Calculated properties

[rev-vdW-DF2] MnCdS₂ (space group #115) (remark: not the ground state): hole mass (harmonic mean over directions) = 0.893 m_e, largest spin moment on one atom = 4.305 μB, median energy of the optical transitions = 4.577 eV
[EV93] CH₇N₇O₄ (space group #7), at 2 GPa (remark: doubtful): hole mass (harmonic mean over directions) = 4.816 m_e